Simulation summary

According to PBE0-D3(BJ)//ωB97X-D3(BJ), the process MoCl2I(g) + e⁻ → MoCl2(g) + I⁺(g) + 2e⁻ (remark: not checked against measurements; includes a large, rough spin-orbit shift) has a thermochemical onset at 0 K of 13.03 eV.
At the rev-vdW-DF2//r2SCAN+rVV10 level, MoOCl4 adsorbed on amorphous SiO2 with 4.1 F per nm² (coverage 0.69 per nm², intact) (remark: not checked against measurements; one small patch, and a learned potential made the glass; the surface is metastable, as it has a lower form; at best metastable, as a reacted form is lower in r2SCAN+rVV10) shows an adsorption energy (negative if bound) of -0.55 eV.
According to r²SCAN, a Ga atom (bonded to 5 O; to 6 O without the defect; 2.06 Å from the defect) at an O vacancy (charge 0; the missing O was bonded to 2 In, 1 Ga and 1 Zn; nearest metals Zn at 1.5 Å, In at 1.9 Å, Ga at 2.1 Å, In at 3.0 Å and Ga at 3.6 Å) in amorphous InGaZnO4 generated with a cooling rate of 3 K/ps (remark: such values missed their lab check; a learned potential made the glass; includes a lasting rearrangement of the glass; the sign means little, as η is near 1) has a nuclear quadrupole coupling constant C_Q of ⁷¹Ga of -16.8 MHz and a η_Q of 0.90.
At the rev-vdW-DF2 level, the reaction Al(Cp)* → Al* + (Cp)* on Al-terminated RuAl(100) (remark: this method puts whole depositions too far uphill) shows a ΔE_rxn (species adsorbed separately) of -0.34 eV.
According to HSE, the O vacancy neighboring the O vacancy in monoclinic hafnia (most stable configuration of each charge state) (remark: the pair may not be bound; not checked against measurements) has a transition level ε(+/2+) measured from the VBM of 3.63 eV, a pressure derivative of the (+2/+1) level position above the valence-band maximum of -15 meV/GPa and a d[E_C − ε(+2/+1)]/dP of 15 meV/GPa.
According to r2SCAN ΔSCF on r2SCAN+rVV10 geometries, a Br atom (in Br3Hf; bonded to Hf; accepting an H bond from N; one of 3 alike) of the adsorbed product of the step N-H* + HfBr4 → N-HfBr3* + HBr on (0001)-oriented β-Si3N4 with surface concentrations of 6.0 × 10¹⁴ NH2/cm² and 6.0 × 10¹⁴ NH/cm² (adsorbed at a surface density of 0.67 × 10¹⁴ per cm²) (remark: not checked against measurements; the product may have lower forms) has a Br 3d5/2 core-electron binding energy shift (ΔCEBE) relative to Br bound to Hf in an isolated HfBr4 molecule of -4.13 eV, an initial-state Br 3d5/2 chemical shift referenced to Hf-bonded Br in the free HfBr4 molecule of -3.14 eV and a Br 3d5/2 core-level shift minus its initial-state part, relative to Br bonded to Hf in gas-phase HfBr4 of -0.99 eV.
According to ωB97M-V/SMD//B3LYP-D4, the first transition state in the aqueous cleavage of the Si-O bond of Si(OSi(OH)3)(OH)2-OSi(OH)3 (a cluster model of SiO2) by HF (3 further explicit waters, etchant at 1 mol/L, associative path; at this point: Si-F forms) has a Wiberg index of the scissile Si–O bond to the leaving group of 0.67, a q_IAO(central Si) of 1.92 e, an IAO atomic charge on the departing O atom of -1.02 e and a Wiberg index for the partially formed Si-F bond of 0.23.
At the HSE level, substitutional Sb on the Zr site in baddeleyite (zirconium dioxide) (charge 0, spin 1/2, about C1 symmetry, nucleus: O with 3 Zr at 2.11 to 2.22 Å, 2.55 Å from the atom with the most spin) (remark: this charge is never the stable one) shows a principal component of A(¹⁷O) with the smallest absolute value of -12.5 MHz, a ¹⁷O A-tensor eigenvalue of intermediate magnitude of -12.7 MHz, a ¹⁷O principal hyperfine coupling constant (largest in magnitude) of -31.6 MHz and a core-polarisation term of the isotropic ¹⁷O HFCC of 4.85 MHz.
At the r2SCAN+rVV10 level, one chromium atom on an unsupported 1T-phase SnS2 monolayer with one sulfur vacancy on the upper side (adsorption site on approach from below) (remark: this method missed its lab check) shows a z coordinate relative to the sheet's mid-plane of -2.03 Å.
According to GGA-PBEsol, the surface vacancy defect (V_Mo) on BCC molybdenum (111) (bigger slab supercell, 135 atomic sites, without reconstruction) (remark: not checked against measurements; this ideal face wouldn't be stable in equilibrium) has a formation energy, with the bulk as the reference state of 0.46 eV.
According to r2SCAN+rVV10, tetrakis(dimethylamido)hafnium adsorbed on a full inhibitor layer of acetic acid (bound by AcOH → C2H3O2* + ½ H2; 7.4 per nm²), less one molecule per cell, on bare W(110) slab (1.48 nm² supercell) has a shortest intermolecular H···H contact (molecule to inhibitor) of 2.16 Å, an elevation of the precursor's Hf above the highest non-hydrogen atom of the undisturbed layer of 4.2 Å and a Bader net charge of the adsorbate of 0.01 e.
According to LAK on r2SCAN geometries, an O atom (bonded to 1 Ga and 2 Zn; 3.36 Å from the defect) at an O vacancy holding one H (charge -1; as H on metal; the missing O was bonded to 4 Zn; nearest metals Zn at 1.4 Å, Zn at 1.6 Å, Zn at 1.8 Å, Zn at 2.2 Å and Zn at 3.6 Å) in amorphous oxide of Ga and Zn in the atomic ratio 1:5 (remark: such values missed their lab check; a learned potential made the glass; metals trap two of the electrons, and in HSE06 such forms are almost never as stable as charge +1) has a ¹⁷O quadrupolar coupling constant C_Q of 4.30 MHz.
At the PBE0-D3(BJ) level, the gas-phase reaction Ge(OiPr)2 → GeH(OiPr) + Me2CO (remark: not checked against measurements; the saddle lies below the separated products) shows a ΔH^‡(298 K), single step of 120.2 kJ/mol and a ΔS‡ (298 K, 1 bar), one step of -6 J/(mol K).
According to r2SCAN ΔSCF on r2SCAN+rVV10 geometries, a C atom (in C2H5O2; bonded to H, 2 O and C) of reacted acetic acid (turned into C2H5O2 (with H from the slab, on Si)) on Si(111), with one H on each top Si atom (coverage 0.87 per nm²) (remark: not checked against measurements; other products may be lower) has a C 1s binding energy shift relative to C bonded to 2 O and C in gas-phase AcOH of -2.61 eV, an initial-state contribution to the C 1s core-level shift relative to C bonded to 2 O and C in gas-phase AcOH of -0.37 eV and a relaxation contribution to the C 1s chemical shift, referenced to carbon bonded to 2 O and one C in the free AcOH molecule of -2.24 eV.
According to B2GP-PLYP-D3(BJ)//ωB97X-D3(BJ), gaseous AlH2Br (name: bromodihydridoaluminium) has a first vertical ionization energy of 10.73 eV and an adiabatic ionisation energy of 10.37 eV.
At the harmonic transition-state theory on r2SCAN+rVV10//rev-vdW-DF2 level, the reaction Ru(C2H5)(Cp)* → Ru(C2H5)* + (Cp)* on Ru(0001) (remark: the same calculation in rev-vdW-DF2 missed its lab check on barriers) shows a log10(k_1/s⁻¹), forward step, T = 200 °C of 9.3, a log10(k_1/s⁻¹), forward step, T = 300 °C of 10.1, a log10(k_1/s⁻¹), forward step, T = 400 °C of 10.6 and a lg(k_rev/s⁻¹) at 300 °C, site-normalised, unit coverages of 3.2.